Computed values

Crystal & Space group & Method & Result \\
\hline
Y4GaSn & C2/c & DFT-r2SCAN & density of states at the Fermi level with spin-orbit coupling 0.57 per eV per atom \\
Mg$_2$HfPd$_9$ & P4/mmm, No. 123 & DFT-r2SCAN & density of states at the Fermi level with spin-orbit coupling 0.81 per eV per atom \\
HfMoC$_2$ & R3m, No. 160 & DFT-r2SCAN & density of states at the Fermi level with spin-orbit coupling 0.04 per eV per atom \\
CuTi$_2$Te$_4$ & Fd$\bar{3}$m, No. 227 & r2SCAN+rVV10 & density of states at the Fermi level with spin-orbit coupling 0.52 per eV per atom \\
Ag$_{12}$SnTe$_7$ & R$\bar{3}$, No. 148 & r2SCAN+rVV10 & density of states at the Fermi level with spin-orbit coupling 0.011 per eV per atom \\
LaNiIrSnP & P4/nmm & DFT-r2SCAN & density of states at the Fermi level with spin-orbit coupling 0.53 per eV per atom \\
Sc$_2$Sn$_5$ & Pmmn, No. 59 & DFT-r2SCAN & density of states at the Fermi level with spin-orbit coupling 0.39 per eV per atom \\
Au$_5$Ga$_2$Al$_2$ & P$\bar{1}$, No. 2 & DFT-r2SCAN & density of states at the Fermi level with spin-orbit coupling 0.25 per eV per atom \\
Hf$_2$Mo$_4$Ga$_3$C$_3$ & C2/c, No. 15 & DFT-r2SCAN & density of states at the Fermi level with spin-orbit coupling 0.47 per eV per atom \\
Mg$_2$Pt$_4$CuSi$_3$ & P$\bar{4}$m2, No. 115 & DFT-r2SCAN & density of states at the Fermi level with spin-orbit coupling 0.31 per eV per atom; cohesive energy including spin-orbit coupling 4.81 eV/atom \\
W$_2$Si & Fddd, No. 70 & DFT-r2SCAN & density of states at the Fermi level with spin-orbit coupling 0.41 per eV per atom; cohesive energy including spin-orbit coupling 6.75 eV/atom \\
HfZrPd & P4/nmm, No. 129 & DFT-r2SCAN & density of states at the Fermi level with spin-orbit coupling 0.60 per eV per atom \\
Nb$_2$VAuN & P4/mmm, No. 123 & DFT-r2SCAN & density of states at the Fermi level with spin-orbit coupling 0.83 per eV per atom \\
Sr$_2$Ir$_3$AgSn$_4$ & P$\bar{4}$m2, No. 115 & DFT-r2SCAN & density of states at the Fermi level with spin-orbit coupling 0.58 per eV per atom \\
tetragonal Pd₆AlBi & P4/mmm, no. 123 & DFT-r2SCAN & density of states at the Fermi level with spin-orbit coupling 0.23 per eV per atom \\
Hf$_3$CoTe & P2$_1$/m, No. 11 & DFT-r2SCAN & density of states at the Fermi level with spin-orbit coupling 0.78 per eV per atom \\
Hf$_2$FeAl & P4/mmm, No. 123 & DFT-r2SCAN & density of states at the Fermi level with spin-orbit coupling 0.49 per eV per atom; cohesive energy including spin-orbit coupling 5.33 eV/atom \\
BaTaS$_3$ & Pm$\bar{3}$m, No. 221 & DFT-r2SCAN & density of states at the Fermi level with spin-orbit coupling 0.25 per eV per atom \\
ScMgAu$_2$Zn$_2$ & P$\bar{3}$m1, No. 164 & DFT-r2SCAN & density of states at the Fermi level with spin-orbit coupling 0.45 per eV per atom \\
AcRu$_2$B$_2$ & Fddd, No. 70 & DFT-r2SCAN & density of states at the Fermi level with spin-orbit coupling 0.41 per eV per atom \\
Mg$_{14}$CrSb & P$\bar{6}$m2, No. 187 & DFT-r2SCAN & density of states at the Fermi level with spin-orbit coupling 0.38 per eV per atom \\
Fe$_3$Ir$_{13}$ & Amm2, No. 38 & DFT-r2SCAN & density of states at the Fermi level with spin-orbit coupling 0.82 per eV per atom; cohesive energy including spin-orbit coupling 6.12 eV/atom \\
Ca$_2$Pt$_3$CuGe$_4$ & P$\bar{4}$m2, No. 115 & DFT-r2SCAN & density of states at the Fermi level with spin-orbit coupling 0.39 per eV per atom \\
SrPd7Bi2P2 & C2/m & DFT-r2SCAN & density of states at the Fermi level with spin-orbit coupling 0.42 per eV per atom \\
Hg2SiF5 & Cm & r2SCAN+rVV10 & density of states at the Fermi level with spin-orbit coupling 0.05 per eV per atom \\
Zr$_5$Sb$_4$ & P6$_3$/mcm, No. 193 & DFT-r2SCAN & density of states at the Fermi level with spin-orbit coupling 0.69 per eV per atom \\
Ti$_2$CoIr$_9$ & P4/mmm, No. 123 & DFT-r2SCAN & density of states at the Fermi level with spin-orbit coupling 0.68 per eV per atom; cohesive energy including spin-orbit coupling 6.45 eV/atom \\
Y$_2$Pd$_3$PtGa$_4$ & P$\bar{4}$m2, No. 115 & DFT-r2SCAN & density of states at the Fermi level with spin-orbit coupling 0.56 per eV per atom \\
ScTaPd$_6$ & P4/mmm, No. 123 & DFT-r2SCAN & density of states at the Fermi level with spin-orbit coupling 0.26 per eV per atom \\
TaMn2Ni9 & P4/mmm & DFT-r2SCAN & density of states at the Fermi level with spin-orbit coupling 0.49 per eV per atom; cohesive energy including spin-orbit coupling 4.83 eV/atom \\
Cs5PaO6 & C2/m & r2SCAN+rVV10 & density of states at the Fermi level with spin-orbit coupling 0.29 per eV per atom \\
SrGa$_3$Sn & Imm2, No. 44 & DFT-r2SCAN & density of states at the Fermi level with spin-orbit coupling 0.24 per eV per atom \\